Computed values

Formula  Space group  Case  Functional  Result
wurtzite CdS  P63mc  +1.5% biaxial strain in the (11-20) plane  DFT-r2SCAN  energy relative to the unstrained cell 2.564 meV/atom; mean in-plane stress, positive in tension 1.224 GPa
tetragonal Ag₄Au₂TaNbS₈  P-4m2  (001)-plane biaxial strain: -3%  SevenNet-0+D3(BJ) (machine-learned potential)  energy relative to the unstrained cell 7.056 meV/atom; mean in-plane stress, positive in tension -1.518 GPa
2H-ScCuO₂  -  under uniaxial strain of -3% in the [1-100] direction  SevenNet-0 (machine-learned potential)  energy relative to the unstrained cell 5.230 meV/atom; uniaxial stress, positive in tension -4.306 GPa
rhombohedral Hg₂Zn₃S₂Te₃  R3m  applied [1-100]–[11-20] shear of +4.5%  B3LYP+SOC  energy relative to the unstrained cell 3.642 meV/atom; shear stress 0.892 GPa
trigonal In₃Ga₃P₄Sb₂  P3m1  applied [11-20]–[1-100] shear of +3%  PET-OMat-S (machine-learned potential)  energy relative to the unstrained cell 2.135 meV/atom; shear stress 0.851 GPa
cubic Sr₃InO  Pm-3m  (001)-plane biaxial strain: -1%  SevenNet-l3i5 (machine-learned potential)  energy relative to the unstrained cell 1.237 meV/atom; mean in-plane stress, positive in tension -0.698 GPa
chalcopyrite CuGaTe₂  I-42d  under uniaxial strain of -1.5% in the [110] direction  r2SCAN+SOC  energy relative to the unstrained cell 1.484 meV/atom; uniaxial stress, positive in tension -1.167 GPa
KRbLaYTe4  P2/m  -1.6% biaxial strain in the (001) plane  DFT-PBEsol  energy relative to the unstrained cell 3.220 meV/atom; mean in-plane stress, positive in tension -0.885 GPa
stannite Cu2ZnSiTe4  I-42m  +0.75% uniaxial strain along [110]  DFT-r2SCAN  energy relative to the unstrained cell 0.341 meV/atom; uniaxial stress, positive in tension 0.548 GPa
1T-SnSe2  P-3m1  +2.25% uniaxial strain along [1-100]  r2SCAN+D3(BJ)  energy relative to the unstrained cell 3.992 meV/atom; uniaxial stress, positive in tension 2.146 GPa
Si2GeSn  Cm  -0.5% uniaxial strain along [010]  PET-OMAD-S (machine-learned potential)  energy relative to the unstrained cell 0.175 meV/atom; uniaxial stress, positive in tension -0.445 GPa
trigonal HfZrPtS₆  P3m1  +2.25% (0001) biaxial strain, out-of-plane dimension fixed  rVV10  energy relative to the unstrained cell 12.00 meV/atom; mean in-plane stress, positive in tension 3.765 GPa
orthorhombic Zr₃Ti₃Te₄  Amm2  under uniaxial strain of +2% in the [100] direction  DFT (LDA)  energy relative to the unstrained cell 4.684 meV/atom; uniaxial stress, positive in tension 3.259 GPa
trigonal Mg₂SiO₄  P-3m1  under uniaxial strain of +1.2% in the [11-20] direction  PET-OMat-S (machine-learned potential)  energy relative to the unstrained cell 0.541 meV/atom; uniaxial stress, positive in tension 1.307 GPa
CaIn2PbBr6  R3  +3% uniaxial strain along [0001]  DFT-r2SCAN  energy relative to the unstrained cell 0.973 meV/atom; uniaxial stress, positive in tension 0.291 GPa
orthorhombic Ca₂MgPd₂  Immm  (001)-plane biaxial strain: +0.8%  PET-OMAD-S (machine-learned potential)  energy relative to the unstrained cell 1.046 meV/atom; mean in-plane stress, positive in tension 0.940 GPa
H6O2ICl  R3m  -2% biaxial strain in the (0001) plane  PET-MAD-S 1.6+D3(BJ) (machine-learned potential)  energy relative to the unstrained cell 1.130 meV/atom; mean in-plane stress, positive in tension -0.628 GPa
wurtzite BP  -  under uniaxial strain of +1.6% in the [11-20] direction  DFT (LDA)  energy relative to the unstrained cell 3.531 meV/atom; uniaxial stress, positive in tension 6.385 GPa
monoclinic FeAsTe  P2₁/c  -3% strain along the [010] axis, no transverse cell relaxation  DFT-PBEsol  energy relative to the unstrained cell 16.64 meV/atom; uniaxial stress, positive in tension -10.60 GPa
tetragonal MnRe₃Ga₄Si₄  I4mm  under uniaxial strain of +1.5% in the [110] direction  PET-MAD-S 1.6 (machine-learned potential)  energy relative to the unstrained cell 2.584 meV/atom; uniaxial stress, positive in tension 4.188 GPa
Si3Ge2Sn  I-4m2  +2.4% uniaxial strain along [001], other dimensions held  DFT-PBEsol  energy relative to the unstrained cell 4.774 meV/atom; uniaxial stress, positive in tension 2.845 GPa
zircon-type LuVO4  I41/amd  +2.4% biaxial strain in the (001) plane, other dimensions held  DFT-PBEsol  energy relative to the unstrained cell 13.26 meV/atom; mean in-plane stress, positive in tension 6.476 GPa
B2 IrAl  Pm-3m  under uniaxial strain of -1.5% in the [001] direction  PET-OMat-S (machine-learned potential)  energy relative to the unstrained cell 2.161 meV/atom; uniaxial stress, positive in tension -3.641 GPa
LiSr2AgO4  P4/mmm  -3% uniaxial strain along [001]  MACE-MPA-0+D3(BJ) (machine-learned potential)  energy relative to the unstrained cell 6.106 meV/atom; uniaxial stress, positive in tension -4.649 GPa
trigonal Ge₅Si₂C  P3m1  under uniaxial strain of +1.5% in the [11-20] direction  DFT-HSE06  energy relative to the unstrained cell 1.975 meV/atom; uniaxial stress, positive in tension 2.182 GPa
hexagonal Ni₃In  P6₃/mmc  under uniaxial strain of -0.8% in the [1-100] direction  PET-OMat-S (machine-learned potential)  energy relative to the unstrained cell 0.363 meV/atom; uniaxial stress, positive in tension -1.109 GPa
hexagonal RbAlPH  P6₃mc  (0001)-plane biaxial strain: +3%  DFT-PBEsol  energy relative to the unstrained cell 12.30 meV/atom; mean in-plane stress, positive in tension 2.967 GPa
orthorhombic GeSi₇  Pmm2  under uniaxial strain of +3% in the [001] direction  GAM  energy relative to the unstrained cell 7.168 meV/atom; uniaxial stress, positive in tension 4.081 GPa
Ga3BP4  P-4m2  +2.25% biaxial strain in the (001) plane, other dimensions held  MACE-MPA-0+D3(BJ) (machine-learned potential)  energy relative to the unstrained cell 10.40 meV/atom; mean in-plane stress, positive in tension 3.985 GPa
trigonal MgCd₂S₃  P-3m1  -1.5% (0001) biaxial strain, out-of-plane dimension fixed  r2SCAN+D4  energy relative to the unstrained cell 6.067 meV/atom; mean in-plane stress, positive in tension -3.168 GPa
Pb2Sb2O4BrCl  Amm2  +1.6% uniaxial strain along [001]  BEEF-vdW  energy relative to the unstrained cell 0.446 meV/atom; uniaxial stress, positive in tension 0.567 GPa
Zr3N4  R-3m  +1.6% biaxial strain in the (0001) plane  DFT-r2SCAN  energy relative to the unstrained cell 8.725 meV/atom; mean in-plane stress, positive in tension 7.131 GPa